DFT results

LiCo5Al6 (Cmmm) was studied in r²SCAN, where its per-atom electron population of the occupied Co(3d) states equals 8.1, its occupied Co 3d band centre relative to E_F equals -1.86 eV, its per-atom electron population of the occupied Al(3p) states equals 2.4 and its occupied Al 3p band centre relative to E_F equals -4.09 eV. Pr3NS3 (Pnma) was studied in r²SCAN, where its per-atom electron population of the occupied Pr(5d) states equals 1.7, its occupied Pr 5d band centre relative to the VBM equals -2.76 eV, its per-atom electron population of the occupied N(2p) states equals 4.0, its occupied N 2p band centre relative to the VBM equals -0.96 eV, its per-atom electron population of the occupied S(3p) states equals 4.8 and its occupied S 3p band centre relative to the VBM equals -2.07 eV. Within r2SCAN shifted to the HSE06 gap + SOC, Ag1 Bi1 Br4 (P2/m) is found to have a RI at 589 nm (vibration direction 39° from a) of 2.41, a refractive index along the b axis at 589 nm of 2.50 and a refractive index (589 nm, 18° from c) of 2.61. C12H18MoN6O3 (R-3) was studied in r2SCAN+rVV10, where its Bader volume averaged over Mo sites equals 9.8 Å3, its Bader volume averaged over C sites equals 9.6 Å3, its Bader volume averaged over O sites equals 17.2 Å3, its Bader volume averaged over N sites equals 11.8 Å3 and its Bader volume averaged over H sites equals 5.7 Å3. Pt2 Sn7 Sr3 (Cmmm) was studied in r²SCAN, where its absorption cross section per unit volume of a small sphere in water from 400 to 700 nm equals 19 μm²/μm³ and its absorption cross section per unit volume of a small sphere in water from 700 to 1350 nm equals 5.5 μm²/μm³. Ba1 Mg1 Pt2 Zn1 (I-4m2) was studied in r²SCAN, where its d_NN(Mg–Pt) equals 2.65 Å, its d_NN(Pt–Zn) equals 2.65 Å and its d_NN(Ba–Pt) equals 3.34 Å. At6 Fr2 Ta1 (I4/mmm) was studied in HSE, where its calculated smallest direct band-gap energy E_g,dir equals 0.96 eV. K3 Nb1 O2 S2 (Fmm2) was studied in r2SCAN+rVV10, where its ΔE_f equals -1.95 eV/atom. Y8Ge3AsTe3 (R-3m) was studied in r2SCAN+rVV10, where its d_NN(Y–Ge) equals 2.86 Å, its d_NN(Y–As) equals 2.92 Å and its d_NN(Y–Te) equals 3.11 Å. Within r2SCAN+rVV10, C6H8N2O2S2 (P21/c) is found to have a hull distance of 275 meV/atom, an E_coh per atom of 4.50 eV/atom and a density of 1.72 g/cc. As8 Mg3 Si6 (P4332) was studied in r2SCAN shifted to the HSE06 gap, where its coefficient of direct absorption for 589 nm light equals 0.00 per μm and its maximum theoretical PV efficiency for a 0.5-micrometer-thick absorber (direct absorption only) equals 14.9 %. cubic perovskite barium metaplumbate was studied in r²SCAN, where its B_0 equals 121 GPa.